| crystal | case | functional | remark | quadrupole coupling eQVzz/h of ⁶⁹Ga [MHz] | net spin on the atom (in its Voronoi cell) [electrons] |
|---|---|---|---|---|---|
| monoclinic Ga2O3 | substitutional Ta impurity at the Ga site, charge +1, spin 1/2, on the Ga site with 6 O at a mean 2.00 Å, about Cs symmetry, nucleus: Ga with 4 O at 1.82 to 1.90 Å, 3.38 Å from the atom with the most spin | PBEsol on HSE06 geometries | sensitive to the k-mesh | 22.2 | 0.005 |
| wurtzite GaN | substitutional Sc impurity at the Ga site complexed with a substitutional Cd impurity at the Ga site, charge 0, spin 1/2, about Cs symmetry, nucleus: Ga with 4 N at 1.89 to 1.96 Å, 3.92 Å from the atom with the most spin, mean of 2 alike | r2SCAN on HSE06 geometries | - | -8.56 | -0.001 |